{"compound": "triclinic Cu1 H10 O16 P4", "space_group": "P-1, no. 2", "method": "r2SCAN+rVV10", "electron density of states mass [m_e]": 18, "effective density of conduction states at 300 K [per cm³]": 1.9e+21, "distance to the next conduction band of its spin [eV]": 3.57, "hole density of states mass [m_e]": 19, "effective density of valence states at 300 K [per cm³]": 2e+21, "distance to the next valence band of its spin [eV]": 0.15}
{"compound": "orthorhombic Ag1 Rb1 Te1", "space_group": "Pmma, no. 51", "method": "r2SCAN+rVV10", "electron density of states mass [m_e]": 0.68, "effective density of conduction states at 300 K [per cm³]": 1.4e+19, "distance to the next conduction band [eV]": 0.41, "hole mass [m_e]": 0.77, "hole density of states mass [m_e]": 0.82, "effective density of valence states at 300 K [per cm³]": 1.9e+19}
{"compound": "rhombohedral Ca4 Cd1 Se5", "space_group": "R-3m, no. 166", "method": "r2SCAN+rVV10", "electron density of states mass [m_e]": 1.2, "effective density of conduction states at 300 K [per cm³]": 3.5e+19, "distance to the next conduction band [eV]": 0.33, "hole mass [m_e]": 0.76, "hole density of states mass [m_e]": 1.8, "effective density of valence states at 300 K [per cm³]": 6.3e+19}
{"compound": "orthorhombic F5 N2 Nb1", "space_group": "Imm2, no. 44", "method": "r2SCAN+rVV10", "electron density of states mass [m_e]": 12, "effective density of conduction states at 300 K [per cm³]": 1.1e+21, "distance to the next conduction band [eV]": 0.00, "hole mass [m_e]": 27, "hole density of states mass [m_e]": 20, "effective density of valence states at 300 K [per cm³]": 2.3e+21}
{"compound": "triclinic C32H30N6O6V2", "space_group": "P-1, no. 2", "method": "r2SCAN+rVV10", "electron density of states mass [m_e]": 5.3, "effective density of conduction states at 300 K [per cm³]": 3e+20, "distance to the next conduction band [eV]": 0.04, "hole mass [m_e]": 36, "hole density of states mass [m_e]": 12, "effective density of valence states at 300 K [per cm³]": 1.1e+21}
{"compound": "monoclinic Al2 S2 Se2 Zn1", "space_group": "C2, no. 5", "method": "r2SCAN", "electron density of states mass [m_e]": 0.32, "effective density of conduction states at 300 K [per cm³]": 4.5e+18, "distance to the next conduction band [eV]": 0.22, "hole mass [m_e]": 1.1, "hole density of states mass [m_e]": 2.4, "effective density of valence states at 300 K [per cm³]": 9.1e+19}
{"compound": "orthorhombic Cd1 Cs1 Se3 Tb1", "space_group": "Cmcm, no. 63", "method": "r2SCAN+rVV10", "electron density of states mass [m_e]": 0.86, "effective density of conduction states at 300 K [per cm³]": 2e+19, "distance to the next conduction band [eV]": 0.13, "hole mass [m_e]": 0.78, "hole density of states mass [m_e]": 1.2, "effective density of valence states at 300 K [per cm³]": 3.2e+19}
{"compound": "monoclinic Mo1 O6 Sr4", "space_group": "C2/c, no. 15", "method": "r2SCAN+U", "electron density of states mass [m_e]": 13, "effective density of conduction states at 300 K [per cm³]": 1.2e+21, "distance to the next conduction band of its spin [eV]": 0.00, "hole mass [m_e]": 7.0, "hole density of states mass [m_e]": 9.1, "effective density of valence states at 300 K [per cm³]": 6.8e+20}
{"compound": "rhombohedral H4 La2 S1", "space_group": "R-3m, no. 166", "method": "r2SCAN", "electron density of states mass [m_e]": 3.2, "effective density of conduction states at 300 K [per cm³]": 1.4e+20, "distance to the next conduction band [eV]": 0.27, "hole mass [m_e]": 0.46, "hole density of states mass [m_e]": 0.67, "effective density of valence states at 300 K [per cm³]": 1.4e+19}
{"compound": "CrSn2V3(PO4)6", "space_group": "P1", "method": "r2SCAN+U", "electron density of states mass [m_e]": 13, "effective density of conduction states at 300 K [per cm³]": 1.2e+21, "distance to the next conduction band of its spin [eV]": 0.00, "distance to the conduction bottom of the other spin [eV]": 0.98, "hole mass [m_e]": 37, "hole density of states mass [m_e]": 12}
{"compound": "orthorhombic Mg3 O4 V1", "space_group": "Cmmm, no. 65", "method": "r2SCAN+U", "electron density of states mass [m_e]": 0.38, "effective density of conduction states at 300 K [per cm³]": 5.8e+18, "distance to the next conduction band of its spin [eV]": 1.42, "hole mass [m_e]": 3.6, "hole density of states mass [m_e]": 8.5, "effective density of valence states at 300 K [per cm³]": 6.2e+20}
{"compound": "CsNaCdCl4", "space_group": "P21/m", "method": "r2SCAN+rVV10", "electron density of states mass [m_e]": 0.52, "effective density of conduction states at 300 K [per cm³]": 9.5e+18, "distance to the next conduction band [eV]": 1.12, "hole mass [m_e]": 1.9, "hole density of states mass [m_e]": 6.7, "effective density of valence states at 300 K [per cm³]": 4.4e+20}
{"compound": "triclinic Cl8 H2 Rb1 Ru1", "space_group": "P-1, no. 2", "method": "r2SCAN+rVV10", "electron density of states mass [m_e]": 11, "effective density of conduction states at 300 K [per cm³]": 8.8e+20, "distance to the next conduction band of its spin [eV]": 0.01, "hole mass [m_e]": 7.7, "hole density of states mass [m_e]": 10, "effective density of valence states at 300 K [per cm³]": 8e+20}
{"compound": "rhombohedral Ag1 Br6 Li1 Sr2", "space_group": "R3, no. 146", "method": "r2SCAN+rVV10", "electron density of states mass [m_e]": 0.37, "effective density of conduction states at 300 K [per cm³]": 5.7e+18, "distance to the next conduction band [eV]": 1.69, "hole mass [m_e]": 3.5, "hole density of states mass [m_e]": 9.0, "effective density of valence states at 300 K [per cm³]": 6.8e+20}
{"compound": "WHCl6", "space_group": "P-1", "method": "r2SCAN+U+rVV10", "electron density of states mass [m_e]": 3.4, "effective density of conduction states at 300 K [per cm³]": 1.6e+20, "distance to the next conduction band of its spin [eV]": 0.17, "hole mass [m_e]": 6.9, "hole density of states mass [m_e]": 6.7, "effective density of valence states at 300 K [per cm³]": 4.4e+20}
{"compound": "triclinic Cu1 In3 Se5", "space_group": "P1, no. 1", "method": "r2SCAN+rVV10", "electron density of states mass [m_e]": 0.10, "effective density of conduction states at 300 K [per cm³]": 8.4e+17, "distance to the next conduction band [eV]": 2.40, "hole mass [m_e]": 0.83, "hole density of states mass [m_e]": 1.3, "effective density of valence states at 300 K [per cm³]": 3.7e+19}